First-principles data

| compound | system | functional | remark | interlayer separation Δz between cation planes 1 and 2 (plane 1 at the surface, two-face average) [Å] | interlayer separation Δz between cation planes 2 and 3 (plane 1 at the surface, two-face average) [Å] | interlayer separation Δz between cation planes 3 and 4 (plane 1 at the surface, two-face average) [Å] |
|---|---|---|---|---|---|---|
| Pca2_1 HfO<sub>2</sub> (100) slab in vacuum (6 cation layers) | polar axis [001], F-substituted surfaces, 2 O per 25 Å² on each face exchanged for 2 F apiece | r²SCAN+rVV10 | not checked against measurements | 2.638 | 2.614 | 2.614 |